Calculated properties

elementary step HCHO* → CH2* + O* on the Ru(0001) surface precovered by 1.9 chd nm⁻², 1.59 nm² cell, chd: 1,3-cyclohexadiene | rev-vdW-DF2 (remark: this method missed its lab check on clean surfaces' barriers; any barrier to entering the layer is left out) | energy of the transition state relative to the gas-phase reactant: -0.56 eV
reaction MoH2Cp2* → MoH2(cyclo[CCHCHCHCH])(Cp)* + H* on Mo(110) precovered with 4.6 NH per nm², supercell area of 1.75 nm² | RPBE//rev-vdW-DF2 (remark: the barrier may be too high, as the path starts above the reactants' lowest state) | energy of the transition state relative to the gas-phase reactant: -0.32 eV
SiH4* → SiH3* + H* step on rhodium(111) carrying 2.5 preadsorbed N,N'-dimethylacetamidinate (Me-amd) ligands per nm², 1.57 nm² cell, Me-amd: N,N'-dimethylacetamidinate | RPBE//rev-vdW-DF2 (remark: the path may rise further; only an estimate, as no saddle converged) | energy of the transition state relative to the gas-phase reactant: 0.62 eV